Simulation summary

crystal	symmetry	system	method	result
CoPtNi2Si4	P2_1/m	-	r2SCAN+rVV10	D(E) averaged from about 0.4 eV below to about 0.4 eV above EF 0.265 states/eV per atom
MgGeP2	Pna2_1	(010) slab, t_film = 12.2 Å	r2SCAN meta-GGA	average nearest-neighbour interatomic distance 2.343 Å; film thickness (nucleus to nucleus) 10.89 Å; shortest nearest-neighbor distance 2.184 Å
Ta3Nb3CN5	P4mm	-	r2SCAN meta-GGA	E_form -1.1 eV/atom
Sn2SH2	C2/m	F substituting for S, 1 out of 6	rev-vdW-DF2	lattice parameter a 9.000 Å; cell parameter along the b axis 7.518 Å; c 5.479 Å; ⟨dNN⟩ (dopant site, 14-fold coordination) 3.023 Å; lattice volume change on a per-atom basis -1.958 %